DD-r2SCANH with spin-orbit coupling predicts that CsTiMoO4(AsO4) (space group P3) has a calculated bandgap of 6.03 eV.
HSE06+D3 gives ordered In$_{0.5}$Ga$_{0.5}$Te (space group R3m) a calculated bandgap of 0.76 eV.